{"formula": "diffusion of Fe through the fcc Al lattice", "xc": "r2SCAN", "remark": "this method missed its lab check", "energy penalty for substitutional occupancy by Fe relative to its most stable state there [eV]": 0.00, "energy of the Fe_Al–v_Al pair above the most favourable Fe configuration there [eV]": 0.72, "Fe interstitial(cy) energy relative to the Fe ground-state configuration there [eV]": 1.77}